Simulation summary

formula	space group	system	theory	remark	surface formation energy with respect to the bulk and H₂ molecules [J m-2]
tin silicide SnSi₂	Imma	(1 0 0) facet, hydrogen-terminated film, 6.1 Å thick	vdW-DF	doubtful: it includes the strain energy of another functional's geometry	0.102
SnSi₂Ge₃	P3m1	(112̄0) facet, hydrogen-terminated film, 8.2 Å thick	DFT (PBE)	-	0.206
R8 Ge	-	(101̄0) facet, hydrogen-terminated film, 9.3 Å thick	DFT (PBEsol)	-	0.417
Ge₂Si	Cmcm	(0 0 1) facet, hydrogen-terminated film, 16.4 Å thick	DFT (PBE)	-	0.243
SiGe	R3̄m	(0001) facet, hydrogen-terminated film, 12.9 Å thick	DFT (LDA)	-	0.157
SnGe5	Imm2	(010) surface, 18.5 Å film, hydrogen-capped	PET-OMAD-S (machine-learned potential)	-	0.328
GeSi₅	Imm2	(1 0 0) facet, hydrogen-terminated film, 5.8 Å thick	DFT (LDA)	doubtful: it includes the strain energy of another functional's geometry	0.138
tin germanide SnGe₂	P3m1	(112̄0) facet, hydrogen-terminated film, 4.2 Å thick	MACE-MPA-0 (machine-learned potential)	-	0.302
SnGeSi₄	Imm2	(0 1 0) facet, hydrogen-terminated film, 6.0 Å thick	DFT (PBEsol)	-	0.183
hexagonal diamond Sn	-	(101̄0) facet, hydrogen-terminated film, 11.9 Å thick	PET-OMat-S (machine-learned potential)	-	0.366
diamond cubic Si	Fd3̄m	(0 0 1) facet, hydrogen-terminated film, 16.3 Å thick	DFT (PBE)	doubtful: it includes the strain energy of another functional's geometry	0.418
SnGe₄Si	Imm2	(1 0 0) facet, hydrogen-terminated film, 6.1 Å thick	DFT (PBEsol)	-	0.331
GeSi₃	P2/m	(0 0 1) facet, hydrogen-terminated film, 20.1 Å thick	DFT (PBEsol)	doubtful	0.255
tin silicide SnSi₃	P3m1	(112̄0) facet, hydrogen-terminated film, 4.1 Å thick	DFT (LDA)	doubtful: it includes the strain energy of another functional's geometry	0.042
Si₃Ge₂Sn	P3m1	(112̄0) facet, hydrogen-terminated film, 4.1 Å thick	RPBE	doubtful: it includes the strain energy of another functional's geometry	0.049
Sn3Ge	P3m1	(11-20) surface, 4.5 Å film, hydrogen-capped	DFT (LDA)	doubtful: it includes the strain energy of another functional's geometry	0.357
zinc-blende SiC	-	(1 1 0) facet, hydrogen-terminated film, 15.4 Å thick	DFT (PBEsol)	-	-0.042
Ge2Si3	C2/m	(110) surface, 7.7 Å film, hydrogen-capped	DFT (PBEsol)	-	0.301
tin carbide SnC	P6₃mc	(101̄0) facet, hydrogen-terminated film, 6.2 Å thick	SevenNet-0 (machine-learned potential)	-	-0.071
Ge₃Si	P3m1	(112̄0) facet, hydrogen-terminated film, 9.9 Å thick	DFT (PBE)	doubtful: it includes the strain energy of another functional's geometry	0.299
SnGe	R-3m	(0001) surface, 7.2 Å film, hydrogen-capped	MACE-MPA-0 (machine-learned potential)	-	0.311
lonsdaleite (C)	-	(101̄1) facet, hydrogen-terminated film, 6.8 Å thick	PBEsol+D3	doubtful: it includes the strain energy of another functional's geometry	-0.878
Ge₄Si	C2/m	(0 0 1) facet, hydrogen-terminated film, 16.5 Å thick	DFT (LDA)	doubtful: it includes the strain energy of another functional's geometry	0.213
GeSi₄	C2/m	(1 0 0) facet, hydrogen-terminated film, 16.9 Å thick	DFT (LDA)	doubtful: it includes the strain energy of another functional's geometry	0.037